Computed values

gaseous CF3CH2 (name: 2,2,2-trifluoroethyl radical) was studied in ωB97M-V//ωB97X-D3(BJ) (remark: not checked against measurements), where its vertical ionization energy equals 10.63 eV, its adiabatic ionization energy (the cation is rearranged) equals 8.87 eV, its vertical electron affinity equals 1.01 eV and its anion vertical detachment energy equals 2.08 eV.
Within CCSD(T)//ωB97X-D3(BJ), the gas-phase oxidative addition RhCl(PF3) + H2 → RhH2Cl(PF3) (remark: the same calculation in ωB97M-V missed its lab check on transition metals' reaction enthalpies) is found to have a reaction enthalpy at 298 K of -145.1 kJ/mol.
Within r2SCAN+rVV10, 1,2,4-triazole adsorbed on non-crystalline Si3N4 with 4.3 surface NH2 and 4.3 surface NH per square nanometer (1.16 nm² supercell) (remark: one patch of a glass that a learned potential made; the slab has a lower form) is found to have a change in the cell's dipole moment on adsorption (positive if its positive end points outward) of -0.25 e Å, a zero-point correction to the adsorption energy of 0.04 eV and a harmonic entropy of adsorption (250 °C, 1 bar) of -171 J/(mol K).
Within scalar-relativistic r2SCAN, an isolated pair of neutral Ne and Ba atoms (lowest electronic state found, the interaction energy over the bare nuclei's repulsion) (remark: not checked against measurements) is found to have a screening function (3.25 Å apart) of 3.92e-05 and a screening function (3.5 Å apart) of 3.3e-05.
interstitial H near the interface of amorphous Al2O3 on amorphous InGa3Zn2O8 (0.6 Å into the amorphous InGa3Zn2O8 from interface 1, bonded to 1 O at charge +1, bonded to 1 Zn at charge -1) was studied in HSE06 (remark: one site in one model; one charge is only metastable; the glass itself may hold the carrier; its depth differs with its charge; this method missed its lab check), where its transition level above valence band of amorphous InGa3Zn2O8 (+1/-1) equals 3.63 eV, its transition level below conduction band of amorphous InGa3Zn2O8 (+1/-1) equals -0.77 eV, its transition level above valence band of amorphous Al2O3 (+1/-1) equals 3.38 eV and its transition level below conduction band of amorphous Al2O3 (+1/-1) equals 2.06 eV.
the reaction CH2CC* → CHCC* + H* on Al/Rh-terminated RhAl(110) was studied in rev-vdW-DF2 (remark: not checked against measurements), where its reaction energy (each species adsorbed separately) equals 0.36 eV.
The Ge vacancy in zinc-blende Ge0.5Si0.5 (ordered cell, defect charge +2) was studied in HSE06 (remark: from a small supercell, whose images affect the defect strongly; a lower structure may have been missed; this charge state may not be the stable one), where its distance from the vacant site to Si (the 4 nearest Si) equals 2.47 Å.
D022 Al3Hf (space group I4/mmm) was studied in RPBE + Boltzmann transport with electron-phonon scattering (remark: the same calculation in r2SCAN missed its lab check on Hall coefficients for a constant mean free path), where its ordinary weak-field Hall coefficient at 295 K (negative if electron-like) (field along a) equals 0.173 ×10⁻¹⁰ m³/C, its ordinary weak-field Hall coefficient at 295 K (negative if electron-like) (field along c) equals 1.63 ×10⁻¹⁰ m³/C, its ordinary weak-field Hall coefficient at 295 K (negative if electron-like) (averaged over directions) equals 0.660 ×10⁻¹⁰ m³/C and its phonon-limited Hall mobility at 295 K (from the means over directions) equals 6.3 cm²/(V s).
interstitial H in amorphous In-Ga-Sn-Zn oxide (In:Ga:Sn:Zn = 2:1:1:2) (charge -1, as a hydroxyl whose O is bonded to In at 2.19 Å, In at 2.24 Å, Sn at 2.50 Å, with the next O 2.29 Å from H) was studied in r²SCAN (remark: a learned potential made the glass; this method's wavenumbers just missed their lab check), where its harmonic O-H stretch wavenumber equals 3682 cm-1, its O-H bond length equals 0.969 Å and its Bader charge of H equals 0.58 e.
Within ωB97M-V//r2SCAN+rVV10, the reaction Ru(C6H6)(chd) → Ru(C6H6)* + chd (with further changes of bonds; Ru(C6H6)(chd) = (benzene)(1,3-cyclohexadiene)ruthenium) on non-crystalline SiO2 with 4.1 surface OH groups per square nanometer (1.45 nm² supercell) (remark: r2SCAN+rVV10 missed its lab check on barriers; a lower path may exist; one patch of a glass that a learned potential made; other bonds change too; the products lie above the transition state; the slab has a lower form) is found to have an activation barrier (from the adsorbed state) of 1.90 eV and a transition-state energy (relative to the separated reactants) of 0.74 eV.
N on O's site next to a vacancy of O in monoclinic HfO2 (space group P21/c) (charge 0, spin 1/2, on the O site with 4 Hf at a mean 2.20 Å and the O site with 3 Hf at a mean 2.08 Å, about C1 symmetry, nucleus: Hf with 5 O at 2.07 to 2.17 Å and 1 N at 2.12 Å, 4.1 Å from the atom with the most spin) was studied in DD-PBE0 on HSE06 geometries (remark: hardly checked against measurements for such a metal; the orbital term is left out, and may be large; the isotropic part lacks core polarization), where its isotropic ¹⁷⁷Hf hyperfine coupling a equals 65.0 MHz and its axial ¹⁷⁷Hf hyperfine coupling b (A∥ = a + 2b) equals 6.47 MHz.
C_i in aluminum antimonide (AlSb) (space group F-43m, #216) was studied in DD-RSH-CAM (remark: a lower state may be missing; this method missed its lab check), where its highest stable charge equals 1 e and its lowest stable charge equals -2 e.
Within ωB97X-D3(BJ), gaseous SiHBr3⁺ (doublet, cation of: tribromosilane) is found to have a lowest Hirshfeld spin population on one Br atom of 0.00 and a highest Hirshfeld spin population on one Br atom of 0.50.
Within PBEsol + transition-state theory with r2SCAN vibrations, Si_ad on Pd-terminated Pd2Si(10-11) (Fe2P prototype) (ideal surface with the energetically preferred termination) (remark: the same calculation in r2SCAN missed its lab check on pure metals' adatoms; the vibrations may not be converged with the k-points; the crystal distorts easily, so it may depend on the cell; may be far off, as the crystal is nearly unstable; the path runs obliquely to this direction) is found to have a log10 of the defect's own diffusion coefficient in cm²/s at 300 °C (along [010]) of -8.7, a log10 of the surface mass-transport diffusivity δD in cm³/s at 100 °C (along [010], stoichiometric crystal) of -32.4, a log10 of the surface mass-transport diffusivity δD in cm³/s at 300 °C (along [010], stoichiometric crystal) of -24.6 and a log10 of the surface mass-transport diffusivity δD in cm³/s at 400 °C (along [010], stoichiometric crystal) of -22.5.
The reaction Si-N + HF → Si-F + H-N of one molecule with one Si-N bond in a-SiCN:H (21 at.% H, Si46N32C26H28) (one typical site, r(Si–N) = 1.73 Å, CN of attacked Si = 2 N + 2 C, CN of leaving N = 3 Si, θ(Si–N–Si) = 121°, 122° from the reacting bond) was studied in r2SCAN+rVV10 (remark: the glass is a bond-switching model; this glass's gap and easiest reactions may be those of defects; the attacked bond doesn't fully break), where its zero-point correction to the reaction energy (from the free gas and the empty glass) equals 0.12 eV.
Within rev-vdW-DF2//r2SCAN+rVV10, SiH4 on the bare (11-20) face of 4H-SiC (coverage 0.93 per nm², reacted: split into SiH3 (on C) and H (on Si), 1 Si-H bond opened) (remark: the same calculation in r2SCAN+rVV10 missed its lab check; other products may be lower) is found to have a reactive adsorption energy from the gas (negative if exothermic) of -2.81 eV.